4H-SiC, Cu replacing Si, 4H polytype, charge 0, spin 3/2, on the hexagonal site of Si, about C3v symmetry, nucleus: C with 3 Si at 1.86 Å and 1 Cu at 2.02 Å, 2.02 Å from the atom with the most spin by DD-PBE0 on HSE06 geometries → isotropic ¹³C hyperfine coupling constant 19.6 MHz, dipolar part of the ¹³C hyperfine interaction, (A∥ − A_iso)/2 10.8 MHz, site spin magnetisation (Voronoi-cell integration) 0.379 electrons
diamond (C), substitutional Ti, charge -1, spin 1/2, about D2d symmetry, nucleus: C with 4 C at 1.54 to 1.56 Å, 2.95 Å from the atom with the most spin, mean of 8 alike by HSE → isotropic ¹³C hyperfine coupling constant 2.64 MHz, dipolar part of the ¹³C hyperfine interaction, (A∥ − A_iso)/2 0.68 MHz, site spin magnetisation (Voronoi-cell integration) 0.004 electrons